Calculated properties

KAgNpTe₃ [Cmcm, no. 63] by r2SCAN+rVV10 → net magnetic moment μ 0.00 μ_B/atom
ScCoNi₂Ga₄ [R3̄m, no. 166] by DFT (r2SCAN) → net magnetic moment μ 0.17 μ_B/atom
Sc₄NiRh₂Pd [R3̄m, no. 166] by DFT (r2SCAN) → unscreened Drude plasma frequency ħω_p 5.67 eV, lowest bulk plasmon energy 11.10 eV, LSPR quality factor −ε′/ε″ (λ = 633 nm) 0.52, solar absorptivity of the opaque material 40 %, VLT (10 nm film) 50 %, energy width ΔE of the hyperbolic window 0.00 eV
Y₅Ru₂Sb [I4/mcm, no. 140] by DFT (r2SCAN) → interband contribution to ε2 at 3 eV 14, interband contribution to ε2 at 5 eV 7.3
Y₈NSe₃S₃ [R3̄m, no. 166] by DFT (r2SCAN) → real dielectric function ε1(633 nm) -5.5, absorptive part ε2 of the complex permittivity for 633 nm light 10
LiBaRu₂O₈ [C2/m, no. 12] by DFT (r2SCAN) → net magnetic moment μ 0.25 μ_B/atom
Zr₆CrSb₂ [P6̄2m, no. 189] by DFT (r2SCAN) → magnitude of the Cr spin magnetic moment with spin-orbit coupling 2.63 Bohr magnetons
VMnAs2 [Pnnm] by DFT (r2SCAN) → Mn quadrupolar coupling magnitude 29.1 MHz, highest-frequency Mn NQR line 8.40 MHz, main component Vzz of the EFG tensor at As -7.74 ×10²¹ V/m², electric field gradient asymmetry η at the arsenic nucleus 0.77, As quadrupolar coupling magnitude 58.2 MHz, highest-frequency As NQR line 31.9 MHz
LaCu2Al5 [Immm] by DFT (r2SCAN) → C11 178 GPa, C12 58.2 GPa, C13 46.3 GPa, C22 195 GPa, C23 50.7 GPa, C33 177 GPa
Sr₅V₂N₆ [C2/c, no. 15] by DFT (r2SCAN) → cell volume per atom 17.4 Å³ per atom
CaSc₂ [P4/nmm, no. 129] by DFT (r2SCAN) → formation energy from the elements 0.11 eV per atom
ErNiC₂ [Amm2, no. 38] by DFT (r2SCAN) → closest C–C contact distance 1.37 angstrom, shortest Ni–C bond length 1.92 angstrom, shortest Er–C bond length 2.60 angstrom
SrSn₃S₄ [Pm, no. 6] by r2SCAN+rVV10 shifted to the HSE06 gap → theoretical absorption threshold measured from the band-gap energy 0.08 eV, absorption threshold for vertical transitions at α = 10 μm⁻¹ 1.97 eV, optical absorption coefficient for vertical transitions at a wavelength of 589 nm 15 per μm, theoretical maximum power conversion efficiency of a 0.5 μm thick solar cell from direct absorption 29.4 %
Mg₄NiO₅ [C2/m, no. 12] by r2SCAN+U → bulk elastic modulus 175 GPa
Ba₃CaIr₂O₉ [P3̄m1, no. 164] by DFT (r2SCAN) → C11 244 GPa, C12 90.2 GPa, C13 95.9 GPa, C33 224 GPa, C44 86.4 GPa, C14 -13.7 GPa
Rb₂AgHgF₆ [Fm3̄m, no. 225] by DFT (r2SCAN) → logarithmic volume derivative of the magnetic moment 0.96, B 63.1 GPa